DFT results

According to DFT (PBE), GaMo$_4$Te$_4$Se$_4$ in F$\bar{4}$3m, no. 216 has an E$_f$ of -0.5 eV per atom.